First-principles data

Within ωB97X-D3(BJ), the vapor-phase oxidative addition (OA) step RhCl(PF3)2 + HCl → RhHCl2(PF3)2 is found to have a q(Rh) (Hirshfeld, product) of 0.24 e.

Within ωB97X-D3(BJ), the gas-phase oxidative addition Rh(CH2CHCH2)(CO) + HI → RhH(CH2CHCH2)I(CO) is found to have a q(Rh) (Hirshfeld, product) of 0.30 e.

Within ωB97X-D3(BJ), the gas-phase oxidative addition Rh(C2H4)(acac) + HCl → RhH(C2H4)(acac)Cl (acac: acetylacetonate) (remark: a species has a lower, rearranged form) is found to have a q(Rh) (Hirshfeld, product) of 0.44 e.

Within ωB97X-D3(BJ), the gas-phase oxidative addition RhCl(CO) + SiH4 → RhH(SiH3)Cl(CO) is found to have a q(Rh) (Hirshfeld, product) of 0.28 e.